Computed values

With MACE-MPA-0+D3(BJ) (machine-learned potential), we obtain for bismuth(III) bromide (R-3) a stiffness matrix element C44 of 5.64 GPa and a Hill-averaged Poisson ratio of 0.277.
Calculations on Hg3ZnTe4 (R3m) with GAM yield a stiffness matrix element C44 of 11.34 GPa, a Hill-averaged Poisson ratio of 0.304, an aggregate compressional wave velocity VP of 2.614 km s⁻¹, a vt (polycrystal) of 1.386 km s⁻¹ and a θD from elastic constants of 137.8 K.
With SevenNet-l3i5 (machine-learned potential), we obtain for HfTa2NbC3 (R3m) a stiffness matrix element C44 of 93.21 GPa, a Hill-averaged Poisson ratio of 0.306, an aggregate compressional wave velocity VP of 5.545 km s⁻¹, a vt (polycrystal) of 2.931 km s⁻¹ and a θD from elastic constants of 416.6 K.
With PET-OMat-S (machine-learned potential), we obtain for La5As4P (I4/mmm) a stiffness matrix element C44 of 25.77 GPa, a Hill-averaged Poisson ratio of 0.259, an aggregate compressional wave velocity VP of 4.416 km s⁻¹, a vt (polycrystal) of 2.518 km s⁻¹ and a θD from elastic constants of 270.2 K.
Calculations on Al6GaP4As3 (R3m) with PET-OMAD-S (machine-learned potential) yield a stiffness matrix element C44 of 34.99 GPa, a Hill-averaged Poisson ratio of 0.276, a Vickers hardness predicted by an empirical model of 6.032 GPa, an aggregate compressional wave velocity VP of 6.343 km s⁻¹, a vt (polycrystal) of 3.527 km s⁻¹ and a θD from elastic constants of 421.0 K.
With PET-MAD-S 1.6 (machine-learned potential), we obtain for MgZnSeTe (R3m) a stiffness matrix element C44 of 17.49 GPa, a Hill-averaged Poisson ratio of 0.302, an aggregate compressional wave velocity VP of 3.957 km s⁻¹, a vt (polycrystal) of 2.108 km s⁻¹ and a θD from elastic constants of 231.5 K.
Calculations on W2CoAl3 (R-3m) with SevenNet-l3i5 (machine-learned potential) yield a stiffness matrix element C44 of 91.14 GPa, a Hill-averaged Poisson ratio of 0.333, an aggregate compressional wave velocity VP of 6.034 km s⁻¹, a vt (polycrystal) of 3.020 km s⁻¹ and a θD from elastic constants of 420.6 K.
Calculations on Fe8CoNi (P3m1) with PET-OMat-S (machine-learned potential) yield a stiffness matrix element C44 of 98.34 GPa, a Hill-averaged Poisson ratio of 0.154, an aggregate compressional wave velocity VP of 5.655 km s⁻¹, a vt (polycrystal) of 3.616 km s⁻¹ and a θD from elastic constants of 542.3 K.
Calculations on Ba2Ca2As2O (I4/mmm) with MACE-MPA-0 (machine-learned potential) yield a stiffness matrix element C44 of 22.52 GPa, a Hill-averaged Poisson ratio of 0.209, an aggregate compressional wave velocity VP of 4.161 km s⁻¹, a vt (polycrystal) of 2.524 km s⁻¹ and a θD from elastic constants of 274.5 K.
With PET-MAD-S 1.6 (machine-learned potential), we obtain for MgPd5Hg2 (I4/mmm) a stiffness matrix element C44 of 70.03 GPa, a Hill-averaged Poisson ratio of 0.398, an aggregate compressional wave velocity VP of 3.597 km s⁻¹, a vt (polycrystal) of 1.478 km s⁻¹ and a θD from elastic constants of 195.8 K.
Calculations on Rh3Ni (R-3m) with MACE-MPA-0 (machine-learned potential) yield a stiffness matrix element C44 of 113.5 GPa, a Hill-averaged Poisson ratio of 0.288, an aggregate compressional wave velocity VP of 6.155 km s⁻¹, a vt (polycrystal) of 3.359 km s⁻¹ and a θD from elastic constants of 468.1 K.
Calculations on Ti3NbC2N2 (R-3m) with PET-OMAD-S (machine-learned potential) yield a stiffness matrix element C44 of 189.6 GPa, a Hill-averaged Poisson ratio of 0.235, an aggregate compressional wave velocity VP of 8.884 km s⁻¹, a vt (polycrystal) of 5.229 km s⁻¹ and a θD from elastic constants of 804.1 K.
Experimentally, unstrained MoC (hexagonal) has a Poisson's ratio of 0.204. Experimentally, unstrained MoC (phase not stated) has a Debye temperature of 620 K. With MACE-MPA-0 (machine-learned potential), we obtain for molybdenum monocarbide (P-6m2) (on the lattice of VC) a stiffness matrix element C44 of 156.6 GPa, a Hill-averaged Poisson ratio of 0.354, an aggregate compressional wave velocity VP of 9.239 km s⁻¹, a vt (polycrystal) of 4.387 km s⁻¹ and a θD from elastic constants of 695.2 K.
Calculations on FeNiCu2 (P4mm) with EAM (force field) yield a stiffness matrix element C44 of 83.77 GPa, a Hill-averaged Poisson ratio of 0.333, an aggregate compressional wave velocity VP of 4.897 km s⁻¹, a vt (polycrystal) of 2.448 km s⁻¹ and a θD from elastic constants of 360.9 K.
With MACE-MPA-0 (machine-learned potential), we obtain for WPd8 (I4/mmm) a stiffness matrix element C44 of 94.48 GPa, a Hill-averaged Poisson ratio of 0.332, an aggregate compressional wave velocity VP of 4.676 km s⁻¹, a vt (polycrystal) of 2.344 km s⁻¹ and a θD from elastic constants of 314.8 K.
Calculations on Sc2CrCu9 (P4/mmm) with PET-OMat-S (machine-learned potential) yield a stiffness matrix element C44 of 40.24 GPa, a Hill-averaged Poisson ratio of 0.380, an aggregate compressional wave velocity VP of 4.369 km s⁻¹, a vt (polycrystal) of 1.922 km s⁻¹ and a θD from elastic constants of 268.5 K.
With vdW-DF-C09, we obtain for VRu3 (Pm-3m) a stiffness matrix element C44 of 197.4 GPa, a Hill-averaged Poisson ratio of 0.292, an aggregate compressional wave velocity VP of 6.798 km s⁻¹, a vt (polycrystal) of 3.685 km s⁻¹ and a θD from elastic constants of 515.8 K.
Calculations on AgScF4 (P4/mmm) with PET-MAD-S 1.6+D3(BJ) (machine-learned potential) yield a stiffness matrix element C44 of 29.64 GPa, a Hill-averaged Poisson ratio of 0.311, an aggregate compressional wave velocity VP of 5.715 km s⁻¹, a vt (polycrystal) of 2.990 km s⁻¹ and a θD from elastic constants of 430.1 K.
Calculations on Fe8Co (I4/mmm) with PET-OMat-S (machine-learned potential) yield a stiffness matrix element C44 of 105.4 GPa, a Hill-averaged Poisson ratio of 0.247, an aggregate compressional wave velocity VP of 5.563 km s⁻¹, a vt (polycrystal) of 3.225 km s⁻¹ and a θD from elastic constants of 472.2 K.
Calculations on Dy2Pt5Si2 (P4/mmm) with PET-OMat-S (machine-learned potential) yield a stiffness matrix element C44 of 80.57 GPa, a Hill-averaged Poisson ratio of 0.346, an aggregate compressional wave velocity VP of 3.969 km s⁻¹, a vt (polycrystal) of 1.925 km s⁻¹ and a θD from elastic constants of 248.7 K.
With SevenNet-l3i5 (machine-learned potential), we obtain for Rh2CoBi (I4/mmm) a stiffness matrix element C44 of 51.12 GPa, a Hill-averaged Poisson ratio of 0.390, an aggregate compressional wave velocity VP of 4.431 km s⁻¹, a vt (polycrystal) of 1.879 km s⁻¹ and a θD from elastic constants of 250.3 K.
Calculations on CaBi2SnO6 (P-6m2) with SevenNet-l3i5 (machine-learned potential) yield a stiffness matrix element C44 of 37.34 GPa, a Hill-averaged Poisson ratio of 0.365, an aggregate compressional wave velocity VP of 4.724 km s⁻¹, a vt (polycrystal) of 2.179 km s⁻¹ and a θD from elastic constants of 288.8 K.
Calculations on ZnGeN2 (R3m) with DFT (PBEsol) yield a stiffness matrix element C44 of 70.23 GPa, a Hill-averaged Poisson ratio of 0.294, an aggregate compressional wave velocity VP of 6.752 km s⁻¹, a vt (polycrystal) of 3.645 km s⁻¹ and a θD from elastic constants of 535.9 K.
With PET-OMat-S (machine-learned potential), we obtain for Sr2CoAl (R3m) a stiffness matrix element C44 of 2.53 GPa, a Hill-averaged Poisson ratio of 0.388, an aggregate compressional wave velocity VP of 3.444 km s⁻¹, a vt (polycrystal) of 1.473 km s⁻¹ and a θD from elastic constants of 156.3 K.
With PET-MAD-S 1.6 (machine-learned potential), we obtain for ZnTiBr6 (R-3) a stiffness matrix element C44 of 14.03 GPa, a Hill-averaged Poisson ratio of 0.269, an aggregate compressional wave velocity VP of 3.208 km s⁻¹, a vt (polycrystal) of 1.803 km s⁻¹ and a θD from elastic constants of 200.5 K.
With SevenNet-l3i5 (machine-learned potential), we obtain for Ag3CuSe2 (R32) a stiffness matrix element C44 of 4.83 GPa, a Hill-averaged Poisson ratio of 0.394, an aggregate compressional wave velocity VP of 2.734 km s⁻¹, a vt (polycrystal) of 1.143 km s⁻¹ and a θD from elastic constants of 137.4 K.
With PET-OMat-S (machine-learned potential), we obtain for Pb6SSe4Te (P3m1) a stiffness matrix element C44 of 35.53 GPa, a Hill-averaged Poisson ratio of 0.279, an aggregate compressional wave velocity VP of 3.057 km s⁻¹, a vt (polycrystal) of 1.692 km s⁻¹ and a θD from elastic constants of 179.8 K.
Calculations on MoNi3 (P63/mmc) with MACE-MPA-0 (machine-learned potential) yield a stiffness matrix element C44 of 78.01 GPa, a Hill-averaged Poisson ratio of 0.313, an aggregate compressional wave velocity VP of 5.853 km s⁻¹, a vt (polycrystal) of 3.052 km s⁻¹ and a θD from elastic constants of 443.9 K.
With SevenNet-0 (machine-learned potential), we obtain for SrBi2NbO6 (R3) (remark: doubtful: it relaxed to a cell whose proportions differ from the given one's by over 8%) a stiffness matrix element C44 of 19.61 GPa, a Hill-averaged Poisson ratio of 0.390, an aggregate compressional wave velocity VP of 3.551 km s⁻¹, a vt (polycrystal) of 1.506 km s⁻¹ and a θD from elastic constants of 201.2 K.
Calculations on V4WC4O (R-3m) with PET-MAD-S 1.6 (machine-learned potential) yield a stiffness matrix element C44 of 127.9 GPa, a Hill-averaged Poisson ratio of 0.293, an aggregate compressional wave velocity VP of 7.350 km s⁻¹, a vt (polycrystal) of 3.979 km s⁻¹ and a θD from elastic constants of 628.2 K.
With PET-OMat-S (machine-learned potential), we obtain for Ag2CoNiAl4 (P4mm) (on the lattice of Ru2CoNiAl4) a stiffness matrix element C44 of 111.2 GPa, a Hill-averaged Poisson ratio of 0.364, an aggregate compressional wave velocity VP of 6.194 km s⁻¹, a vt (polycrystal) of 2.867 km s⁻¹ and a θD from elastic constants of 411.4 K.
With MACE-MPA-0 (machine-learned potential), we obtain for Co3Al2 (P4/mmm) a stiffness matrix element C44 of 141.0 GPa, a Hill-averaged Poisson ratio of 0.271, an aggregate compressional wave velocity VP of 6.995 km s⁻¹, a vt (polycrystal) of 3.921 km s⁻¹ and a θD from elastic constants of 575.7 K.